We ran LAK on r2SCAN geometries on an In atom (bonded to 5 O at 2.00 to 2.33 Å) in InGaZnO4 in a low-density amorphous state at 5.24 g/cm³ (defect-free, melt-quenched sample 1) (remark: such values missed their lab check, which had only other elements; a learned potential made the glass) and found that its indium-115 quadrupolar coupling C_Q is 344 MHz.